First-principles data

| Formula | System | Functional | Remark | Result |
|---|---|---|---|---|
| α-cristobalite SiO2(101) with 4.9 single silanols per nm² | surface O atom (bonded to Si, and to Mo of the adsorbate; 0.4 Å below the adsorbate-free surface's top heavy atom) beside the adsorbed product of the step O-H* + MoCl5 → O-MoCl4* + HCl, coverage 0.61 per nm² | r²SCAN on r²SCAN+rVV10 geometries | the product may have lower forms | Bader charge of O (ground state) -1.21 e; Bader charge of O (with the core hole, counting its charge) -0.77 e |
| bare monoclinic HfO2(-111) | O atom (bonded to H and C, and to Hf of the surface; donating an H bond to O) of intact adsorbed EtOH, coverage 0.76 per nm² | r²SCAN on r²SCAN+rVV10 geometries | - | Bader charge of O (ground state) -1.27 e; Bader charge of O (with the core hole, counting its charge) -0.76 e; adsorbate's gain of Bader electrons with the core hole (which overstates the charge transfer) 0.22 |